Compound	Space group	Method	n_a(589 nm)	n_b(589 nm)	Refractive index for 589 nm light polarised parallel to the c-axis
S2I2O11	Pna21	r2SCAN+rVV10 shifted to the HSE06 gap	2.00	1.90	1.93